Simulation summary

Within HSE06, Na3P2NO6 [Imm2, orthorhombic] (remark: doubtful: it includes the strain energy of another functional's geometry) is found to have a mixing enthalpy with respect to Imm2 NaNO2 and Imm2 NaPO2 of 1.778 meV/atom.